{"compound": "trigonal ordered In0.25Ga0.75Se0.75S0.25", "space_group": "P3m1", "system": "substitutional lead on the indium site, under +2% of biaxial strain in the (0001) plane (on the ordered crystal's own axes), 1 in 4", "method": "PBE+D3(BJ)", "remark": "doubtful", "calculated widest gap near the Fermi level [eV]": 0.202}
{"compound": "half-Heusler MgCuSn", "system": "(110) surface plane, 4.4 Å film", "method": "PBEsol", "work function [eV]": 4.18}